Sc2Pd12Ge7 (P-6) | DFT (r2SCAN) | average QTAIM atomic volume of Sc 12.2 Å^3 | average QTAIM atomic volume of Pd 17.2 Å^3 | average QTAIM atomic volume of Ge 14.9 Å^3
Ag3O (P-31m) | DFT (r2SCAN) | C11 144 GPa | C12 79.5 GPa | C13 105 GPa | C33 167 GPa | C44 47.5 GPa | C15 20.6 GPa